Calculated properties

We ran optB88-vdW on the (110) surface plane of Zr2AuB2 (space group Cmmm, No. 65) (film thickness 6.1 Å) (remark: doubtful: it includes the strain energy of another functional's geometry) and found that its surface energy σ is 2.66 J/m².